VASP (PBEsol with hybrid band edges) gives 4H-SiC, doped with 10^20.7 cm⁻³ Al, grown at 1600 °C with anion share 0.7 a log10 of the holes per cm³ of 17.24, an acceptor level of 0.354 eV, a log10 of the compensating charge per cm³ of 19.99 and a supersaturation of 0.706 eV.

VASP (PBEsol with hybrid band edges) predicts that Li-doped ZnTe (10^16.55 cm⁻³) grown at 900 °C with an anion share of 1 has a log10 of the holes per cm³ of 17.61, an acceptor level of 0.0447 eV, a log10 of the solubility per cm³ of 20.90 and a supersaturation of -1.02 eV.